{"formula": "amorphous In-Ga-Zn oxide (In:Ga:Zn = 5:1:6)", "case": "H on metal at an O vacancy holding one H (charge +1)", "xc": "HSE06 on r2SCAN geometries", "remark": "such values missed their lab check, which had only other elements; a learned potential made the glass; some sites include a lasting rearrangement of the glass", "mean abs(C_Q) for ²H over 21 sites [MHz]": 0.057, "min abs(C_Q) for ²H over 21 sites [MHz]": 0.033, "maximum magnitude of the ²H quadrupolar coupling constant C_Q over 21 sites [MHz]": 0.082, "²H C_Q magnitude std. dev. (1σ, 21 sites) [MHz]": 0.014, "mean magnitude of the nuclear quadrupole coupling constant C_Q of ²H over the 3 sites bonded to 2 In [MHz]": 0.055, "size of the quadrupole coupling C_Q of ²H, mean over the 3 sites where it's bonded to 2 In and 1 Zn [MHz]": 0.046}
{"formula": "amorphous phase of In-Ga-Zn-O with 2:3:1 cation stoichiometry", "case": "H on metal at an O vacancy holding one H (charge -1; with two electrons trapped on metals)", "xc": "DFT (r2SCAN)", "remark": "such values missed their lab check, which had only other elements; a learned potential made the glass; some sites may ionize in a larger cell; some sites aren't minima in HSE06; some sites include a lasting rearrangement of the glass; most sites are probably less stable than at charge +1", "size of the quadrupole coupling C_Q of ²H, mean over the 11 sites where it's bonded to 1 In and 1 Ga [MHz]": 0.067, "size of the quadrupole coupling C_Q of ²H, mean over the 3 sites where it's bonded to 1 In and 1 Zn [MHz]": 0.043}
{"formula": "amorphous phase of InGaZnO4 (3 K/ps quench)", "case": "H on metal at an O vacancy holding one H (charge +1)", "xc": "HSE06 on r2SCAN geometries", "remark": "such values missed their lab check, which had only other elements; a learned potential made the glass; some sites include a lasting rearrangement of the glass", "size of the quadrupole coupling C_Q of ²H, mean over the 7 sites where it's bonded to 1 In and 1 Zn [MHz]": 0.053}
{"formula": "amorphous phase of In-Ga-Zn-O with 3:1:2 cation stoichiometry", "case": "hydroxyl's H at an O vacancy holding two H (charge +2)", "xc": "HSE06 on r2SCAN geometries", "remark": "such values missed their lab check, which had only other elements; a learned potential made the glass; some sites include a lasting rearrangement of the glass", "mean abs(C_Q) for ²H over 7 sites [MHz]": 0.235, "min abs(C_Q) for ²H over 7 sites [MHz]": 0.140, "maximum magnitude of the ²H quadrupolar coupling constant C_Q over 7 sites [MHz]": 0.306, "²H C_Q magnitude std. dev. (1σ, 7 sites) [MHz]": 0.063}